DFT results

formula; symmetry; system; method; remark; result
YCoAl₂; Cmcm, orthorhombic; (001) surface, film thickness 14.0 Å; r2SCAN+rVV10+SOC; -; workfunction 4.10 eV
NaCl-type ScS; -; Cr substitutional on Sc (Cr_Sc), site fraction 1/16; hybrid DFT (HSE06); doubtful: the k-mesh, or the interpolation on it, may be too coarse; total magnetic moment per cell 4.782 μB